Calculated properties

With r2SCAN+rVV10, we obtain for a neutral P vacancy in Ga3PSb2 in P3m1 (24-atom cell) an average DOS within approximately ±0.4 eV of the Fermi level of 0.251 states/eV per atom. With PBEsol, we obtain for a Zn substitutional on In in CuPt-ordered In0.5Ga0.5Sb (14.3% Zn doping, in-plane biaxial strain of -1.5%, (0001) orientation (pseudocubic {111})) an a of 4.400 Å, a c-axis lattice parameter of 22.00 Å, a ⟨d⟩ from the doped site to its 4 NNs of 2.597 Å and a per-atom volume change ΔV/V0 of -0.589 %. With MACE-MPA-0 (machine-learned potential), we obtain for neutral Cu on the W site in tetragonal intermetallic WCu in P4/mmm, no. 123 (-3% biaxial (001) strain, 32-atom supercell, W-rich conditions) a defect formation energy of -0.98 eV. Calculations on cubic ordered CdTe0.75S0.25 in Pm-3m, no. 221 with r2SCAN yield a volume of 26.4 A^3/atom.